{"formula": "Cs2SrMnBr6", "sg": "P-3m1", "case": "neutral Mn interstitial, 30-atom cell, from the pure elements", "xc": "HSE", "remark": "doubtful: it includes the strain energy of another functional's geometry", "defect formation enthalpy ΔH_f [eV]": 2.93}
{"formula": "Ca3N8Ta3Zr", "sg": "R-3m", "case": "neutral Ta vacancy, 30-atom supercell, elemental reference states", "xc": "GGA-PBEsol", "defect formation enthalpy ΔH_f [eV]": 9.91}
{"formula": "CaSc2Zn9", "sg": "C2/m", "case": "neutral Zn vacancy (site 1 of 4), 36-atom supercell, elemental reference states", "xc": "SevenNet-0 (machine-learned potential)", "defect formation enthalpy ΔH_f [eV]": 1.13}
{"formula": "Ca2MgPt7P3", "sg": "I-4m2", "case": "neutral P vacancy (4-fold site), 26-atom cell, from the pure elements", "xc": "PET-OMat-S (machine-learned potential)", "defect formation enthalpy ΔH_f [eV]": 2.85}